Compound	Case	Functional	Remark	Result
O vacancy with added H near the interface of SiO2 on Si0.5Ge0.5(001) strained to Si	within Si0.5Ge0.5, 0.3 Å from interface no. 1	HSE	one site in one model; this method missed its lab check	isotropic 29Si hyperfine splitting constant of the atom bearing the most spin density, in the 0 charge state -396.3 MHz
gaseous BMe(OMe)	name: methoxo(methyl)boron	G0W0@ωB97X-D3(BJ)//ωB97X-D3(BJ)	not checked against measurements	EB of occupied level 1 (numbered from the HOMO, degenerate levels grouped) 7.6 eV; EB of occupied level 2 (numbered from the HOMO, degenerate levels grouped) 12.1 eV; EB of occupied level 3 (numbered from the HOMO, degenerate levels grouped) 12.7 eV; EB of occupied level 4 (numbered from the HOMO, degenerate levels grouped) 12.9 eV; EB of occupied level 5 (numbered from the HOMO, degenerate levels grouped) 13.0 eV; EB of occupied level 6 (numbered from the HOMO, degenerate levels grouped) 13.4 eV
(101)-oriented alpha-cristobalite SiO2 with 4.9 Q3 Si-OH surface sites per nm²	band of the O-H stretch of weakly hydrogen-bonded OH bonded to Si (the higher in wavenumber of 2 such; 3 modes per cell) at the reacting site before the step O-H* + Hf(OMe)4 → O-Hf(OMe)3* + MeOH, simulation cell of 1.6 nm²	r2SCAN+rVV10	not checked against measurements	IIR per cell (E ⊥ surface) 12 km/mol
rutile (titanium dioxide)	substitutional vanadium impurity at the Ti site, overall spin moment 0 μB when the defect charge is +1, 1 μB when it is 0	HSE	depends on the cell's size; the host also self-traps holes; such barriers missed their lab check, and real ones can be far lower	classical activation energy for hole capture at charge 0, from the CC diagram 0.10 eV; Marcus barrier height for hole trapping at the defect with charge 0 0.03 eV